[LDA (VWN)] IrMnCoSi (F-43m): net magnetization = 1.2 μB/atom